1. a-In-Zn-O (cation ratio In:Zn = 1:5), O atom (neighbours Zn at 1.95 Å (which has 4 O), Zn at 1.96 Å (4 O), Zn at 2.06 Å (4 O), Zn at 2.10 Å (4 O)), defect-free quenched configuration #2, spectral broadening 1 eV, measured ZnO peak used as the energy calibration standard: r2SCAN with a full core hole (remark: such values missed their lab check; a learned potential made the glass) O K-edge onset energy (σ = 0.25 Mb) 532.10 eV, E_centroid (O K-edge XAS, 528–548 eV) 538.37 eV, 1st peak energy in O K-XANES (of 4 peaks) 534.6 eV, energy of the 2nd of 4 maxima in the oxygen K-edge X-ray absorption spectrum 536.9 eV, O K-edge XAS peak energy E_peak (3rd of 4) 543.8 eV, O K-edge XANES peak energy (peak 4 of 4) 546.7 eV
2. ordered Hf0.5Zr0.5O2 (space group Pc), F-Y pair (F_O–Y_Zr), polar orthorhombic phase, Hf and Zr in alternate (001) planes, charge -1, spin 1/2, on the O site with 1 Hf and 2 Zr at a mean 2.11 Å, about C1 symmetry, nucleus: O with 2 Zr at 2.01 to 2.21 Å and 1 Hf at 2.08 Å, 2.21 Å from the atom with the most spin: HSE06 (remark: this charge is never the stable one) isotropic ¹⁷O hyperfine constant A_iso -4.04 MHz, ¹⁷O dipolar hyperfine coupling T (A∥ = a_iso + 2T) -3.62 MHz, e²qQ/h for ¹⁷O 1.80 MHz, asymmetry parameter η 0.44, atomic spin population (Voronoi partitioning) 0.054 electrons, p-orbital spin population in the atom's PAW sphere 0.011 electrons
3. Ti2CN (space group I41/amd), F hopping between interstitial positions, at the energy minimum F displaces one N atom and sits on its lattice site: PBEsol on rescaled r2SCAN geometries (remark: not checked against measurements; the lowest interstitial has a host atom off its site, which may take a high barrier to reach; in the undisturbed crystal it would dissolve less, bind to vacancies much more strongly and perhaps move faster; reaching this path from the most stable site may cost more) 3D migration energy barrier Em without zero-point correction 2.72 eV, 3D diffusion barrier with r2SCAN zero-point correction 2.72 eV
4. fully Cl-covered Si(111) (one terminal Cl per top Si), F atom (bonded to Si of the surface; F-surface Si 1.64 Å) of reacted F2 (split into 2 × F (on Si)), coverage = 0.87/nm2: PBEsol ΔSCF on r2SCAN+rVV10 geometries (remark: not checked against measurements; other products may be lower) chemical shift ΔEb of the fluorine 1s binding energy relative to fluorine bonded to fluorine in F2 vapour -5.42 eV
5. an extra K atom in amorphous Ni60Nb40, relaxed from the largest voids, mean over sites: RPBE on r2SCAN geometries (remark: the same calculation in r2SCAN missed its lab check; a learned potential made the glass; single hops understate the barrier to diffusion) min Em (single hop) 1.51 eV
6. splitting of the Si-H bond of the SiGe model compound SiH(GeH3)(OH)-H by the F⁻ anion in water, associative attack at 1 molar etchant, with 3 more water molecules included explicitly: r2SCAN-D4/SMD//B3LYP-D4 (remark: this method missed its lab check) Gibbs free energy of the reactant complex relative to the separated reactants at 25 °C 9.1 kJ/mol, Gibbs free energy of the first intermediate (adduct) relative to the separated reactants at 25 °C 29.6 kJ/mol, Gibbs energy of the 2nd intermediate with respect to the infinitely separated reactants at 25 °C (bond ruptured, new group attached to the centre) 65.6 kJ/mol, TS3 Gibbs energy vs. free reactants (2 H transfers, 25 °C) 60.4 kJ/mol, Gibbs energy ΔG of the post-reactive complex relative to the reactants at infinite separation (25 °C) -55.2 kJ/mol
7. single lead atom on the ruthenium (0001) surface covered by a full monolayer of hydrogen at fcc hollow sites: r2SCAN+rVV10 (remark: this method missed its lab check on barriers) surface migration energy by the hopping mechanism, easiest direction 0.055 eV
8. ZrC (space group Fm-3m), interstitial F, most stable site, F takes a site of C and pushes that atom out, F next to 6 Zr and 1 C, host C displaced off the lattice sites, F taken from F2 gas: r2SCAN (remark: not checked against measurements) solution energy without ZPE correction -0.91 eV, E_sol (with ZPE) -0.89 eV
9. the reaction cyclo[CH2CH2CH2CH2CH2]* → cyclo[CH2CH2CH2CH2CH]* + H* on Pt(111): r2SCAN+rVV10//rev-vdW-DF2 (remark: not checked against measurements) reaction energy with each species adsorbed separately -0.35 eV
10. antiparallel bilayer of GaSe-type AlS on GaS in AbbA CbbC stacking, site letters run upward, cations lowercase and anions uppercase, layers constrained to equal in-plane lattice constants: HSE06-D3(BJ) on r2SCAN+rVV10 geometries (remark: not checked against measurements; sensitive to the layer spacing, which this method didn't relax) relative stacking energy (reference: AbbA BaaB) 1.27 meV per unit cell
11. rearranged form of amorphous HfO2 with F, then modified (O replaced by 2 F: 5.0 per nm²), recoil ejection of HfF5 from the surface, outward-normal kick to the whole HfF5 group incl. shared ligands, 2 Hf-F and 4 F-Hf bonds to the surface, Hf 1.82 Å below the highest atom, 1.19 nm² cell, 0 K: r2SCAN molecular dynamics (remark: not checked against measurements; a learned potential made the glass) estimated outward translational kinetic energy of emitted HfF4 far from the surface, given a recoil of 12.35 eV 3.33 eV, estimated outward translational kinetic energy of emitted HfF4 far from the surface, given a recoil of 20.54 eV 8.61 eV
12. CH3OH* → CH3* + OH* on CO/Mo(110) (CO precoverage = 7.1 nm⁻²), 1.12 nm² of surface per periodic cell: harmonic transition-state theory on r2SCAN+rVV10//rev-vdW-DF2 (remark: the same calculation in rev-vdW-DF2 missed its lab check on clean surfaces' barriers; a lower path, on which other bonds change too, may exist) decadic logarithm of the forward rate coefficient in s⁻¹ at 200 °C 2.2, decadic logarithm of the forward rate coefficient in s⁻¹ at 300 °C 4.3, decadic logarithm of the forward rate coefficient in s⁻¹ at 400 °C 5.8, log10 of the reverse rate constant in s⁻¹ at 300 °C, per site at unit coverages -9.8
13. alpha-cristobalite SiO2 (101) surface carrying 4.9 × 10¹⁴ single silanols/cm², band of the Si-O stretch of OH bonded to Si (mixed with the bend of OH bonded to Si; motion of the slab's own bonds; the higher in wavenumber of 2 such; 2 modes per cell) at the reacting site after the step O-SiMe3* + AlMe2(OiPr) → O-AlMe(OiPr)* + SiMe4 (earlier: SiMe3(NMe2) binds at O-H and loses NMe2 as HNMe2), cell covering 1.6 square nanometres: rev-vdW-DF2 (remark: the product may have lower forms) mean bond distance of the stretching bonds 1.622 Å
14. alpha-beryllium monoxide, B-H pair (B_Be–H_i), charge 0, Cs symmetry, local vibrational mode: the 2nd highest of 3, a bend or wag of H across its bond to B: r2SCAN harmonic frequency 1831 cm-1, ω_harm (defect H → D) 1324 cm-1
15. CH2NHC/CoSi2(110) with mixed Co/Si termination: optB88-vdW//rev-vdW-DF2 (remark: the same calculation in rev-vdW-DF2 missed its lab check) ΔEf (vs. CH4(g), NH3(g), H2(g)) 2.64 eV
16. C (space group Fd-3m), Tc on C's site, charge 0, spin 1/2, about D2d symmetry, nucleus: C with 4 C at 1.53 to 1.55 Å, 4.38 Å from the atom with the most spin, mean of 4 alike: DD-PBE0 on HSE06 geometries isotropic HFCC for ¹³C 1.05 MHz, b(¹³C) (where A∥ = a + 2b) 0.23 MHz, atomic spin population (Voronoi partitioning) 0.000 electrons
17. gas-phase dissociation RhCp(CO)(thf) → Rh(CO)(thf) + Cp, thf: tetrahydrofuran: r2SCAN-D4//ωB97X-D3(BJ) (remark: not checked against measurements) 0 K bond dissociation energy 2.90 eV
18. zincblende indium monophosphide, C-vacancy pair (C_P–V_P), charge +1, spin 1/2, about Cs symmetry, nucleus: P with 4 In at 2.53 to 2.58 Å, 2.53 Å from the atom with the most spin: HSE06 (remark: this charge is never the stable one; the isotropic part lacks core polarization) isotropic ³¹P hyperfine coupling constant 30.3 MHz, ³¹P dipolar HFC A_dip (A∥ = A_iso + 2A_dip) 13.3 MHz
19. clean Ir(111) surface, band of the skeletal bend at N bonded to two C, Hf and Ir (mixed with the Hf-N stretch of N bonded to two C, Hf and Ir; the higher in wavenumber of 2 such; one mode per cell) at the reacting site after the step Hf(NMe2)4 → Hf(NMe2)3* + NMe2*, cell covering 1.0 square nanometres: PBEsol (remark: not checked against measurements; the product may have lower forms) absolute IR intensity A per cell (E-field perpendicular to the surface) 0.1 km/mol
20. dissociative ionization of gas-phase CrOF4 by electron impact to give CrF4⁺ + O + 2e⁻: CCSD(T)//ωB97X-D3(BJ) (remark: not checked against measurements; some of this molecule's thresholds have a large triples correction) thermodynamic threshold (T = 0 K) 14.03 eV
21. Si dangling bond backed by Si_2O, with added NH2, in the interface region of HfO2 on a Si(001) substrate, depth 0.6 Å in the Si, lower (001) face against HfO2, interface 2: HISS (remark: one site in one model; the site was built around H, so may be tight; a lower structure may be missing; the passivant also bonds to other atoms; its depth differs with its charge; not checked against measurements) ΔE of passivation with N2 and H2 molecular references at EF = E_midgap(Si), negative = exothermic -2.96 eV, NH3 passivation energy E_pass with 1/2 H2 evolved (EF = Ev + Eg/2 of Si, exothermic if negative) -1.74 eV
22. (2×1)-reconstructed Si0.5Ge0.5(100) surface with each dimer atom terminated by one hydrogen atom, etch step (*Ge)(*Si)(*SiH)GeF + HF(g) + H2O(g) → (*Ge)(*SiH)GeF2 + *SiH + H2O(g) (HF breaking the Ge-Si back bond, with H2O as the proton's relay), reacting Ge with initial Ge–F 1.77 Å, Ge–Si 2.40 and 2.47 Å and Ge–Ge 2.44 Å, 2.40 Å bond cleaved, 1.22 nm² supercell: rev-vdW-DF2//r2SCAN+rVV10 (remark: r2SCAN+rVV10 missed its lab check on barriers; one random arrangement of the alloy) forward barrier from the adsorbed state 1.70 eV, energy of the transition state with respect to the infinitely separated reactants 0.68 eV, reverse barrier height measured from the adsorbed product state 1.20 eV
23. gaseous SnCl2I, name: dichloroiodotin: G0W0@ωB97X-D3(BJ)//ωB97X-D3(BJ) (remark: not checked against measurements) binding energy of the occupied level numbered 7 from the HOMO, degenerate sets counted once 12.4 eV, binding energy of the occupied level numbered 8 from the HOMO, degenerate sets counted once 12.7 eV, binding energy of the occupied level numbered 9 from the HOMO, degenerate sets counted once 13.1 eV, binding energy of the occupied level numbered 10 from the HOMO, degenerate sets counted once 13.2 eV, binding energy of the occupied level numbered 11 from the HOMO, degenerate sets counted once 13.6 eV, binding energy of the occupied level numbered 12 from the HOMO, degenerate sets counted once 16.1 eV
24. Ti3SiC2 (titanium carbosilicide) (space group P63/mmc), Fe diffusion via vacancies, substitutional on the Si site, paired with V_Si: r2SCAN (remark: not checked against measurements) vacancy–solute binding energy, positive for attraction -0.02 eV
25. the reaction AlH(CH3)2Cl* → Al(CH3)2Cl* + H* on Al/Cu-terminated θ-CuAl2(101): harmonic transition-state theory on RPBE//rev-vdW-DF2 (remark: no saddle was found on the path) log10 of the reverse rate constant in s⁻¹ at 300 °C, per site at unit coverages 8.4
26. Ge(110) terminated with one F per outermost Ge atom, etch step (*Ge)GeF3 + Br(g) → *Ge• + GeBrF3(g) (Br• breaking the last Ge-Ge back bond; once the site has reacted with 2 F2), simulation cell with a 1.36 nm² cross-section parallel to the surface: r2SCAN+rVV10 difference in zero-point energy between the transition state and the adsorbed state (TS minus adsorbed) -0.01 eV
27. isolated Ga adatom on clean β-Si3N4(0001): transition-state theory on PBEsol (remark: the same calculation in r2SCAN+rVV10 missed its lab check on barriers; the search for paths was incomplete; a lower site may have been missed; the adatom is metastable, as it's lower once it enters or rearranges the surface; the surface is metastable, as it has a lower form; the prefactor is assumed, and may be tenfold off) hopping rate per path in the easiest direction at 25 °C 9300 s⁻¹, hopping rate per path in the easiest direction at 100 °C 690000 s⁻¹, hopping rate per path in the easiest direction at 250 °C 1e+08 s⁻¹, hopping rate per path in the easiest direction at 400 °C 1.7e+09 s⁻¹
28. the gas-phase protolysis W(CH3)6 + HI → W(CH3)5I + CH4: PW6B95-D3(BJ)//ωB97X-D3(BJ) (remark: the same calculation in ωB97M-V missed its lab check on activation energies) enthalpy barrier at 298 K with respect to the free reactants on the singlet potential energy surface 27.4 kJ/mol
29. splitting of the silicon model compound SiH2(SiH3)-SiH3 at the Si-Si bond by the OH⁻ anion in water, associative attack at 1 molar etchant, with 4 more water molecules included explicitly: ωB97M-V/SMD//B3LYP-D4 (remark: this method missed its lab check) gas-phase electronic contribution to the activation free energy at 25 °C -38.4 kJ/mol, continuum solvation contribution to the Gibbs energy of activation at 25 °C 24.7 kJ/mol, zero-point energy contribution to the Gibbs free energy of activation at 25 °C 9.9 kJ/mol, thermal enthalpy term ΔH‡_therm of the Gibbs energy of activation at 25 °C 0.6 kJ/mol, activation entropy term −TΔS‡ at 25 °C 51.3 kJ/mol
30. alpha-aluminum(III) oxide (space group R-3c), Ga-Y pair (Ga_Al–Y_Al), energetically preferred configuration in each charge state: r2SCAN (remark: not checked against measurements) ΔV_rel (q = -2, EF = EV) 30.0 Å^3, trace of the relaxation volume tensor for q = -2, EF at the CBM 14.1 Å^3, slope of defect formation energy vs. (001) biaxial tensile strain, charge state -2, Fermi level at VBM -1019 meV/%, dE^f/dε under [100] uniaxial tension, charge state -2, EF = EV -359 meV/%
31. am-Ga2O3, Ga atom (bonded to 4 O; 3.15 Å from the defect) at an O vacancy (charge +2; the missing O was bonded to 2 Ga; nearest metals Ga at 2.5 Å, Ga at 2.9 Å, Ga at 3.2 Å, Ga at 3.4 Å and Ga at 3.6 Å): r2SCAN (remark: such values missed their lab check; a learned potential made the glass; includes a lasting rearrangement of the glass) ⁷¹Ga quadrupole coupling C_Q (eQV_zz/h) 24.8 MHz, electric field gradient asymmetry parameter 0.84
32. anatase titanium(IV) oxide, Ti-site Ni, charge +2, spin 1, about C2 symmetry, nucleus: Ti with 6 O at 1.81 to 2.16 Å, 2.16 Å from the atom with the most spin, mean of 2 alike: DD-PBE0 on HSE06 geometries (remark: hardly checked against measurements for such a metal; a lower, rearranged state exists) ⁴⁷Ti isotropic hyperfine coupling constant 1.04 MHz, axial component of the ⁴⁷Ti hyperfine tensor, (A∥ − a_iso)/2 0.09 MHz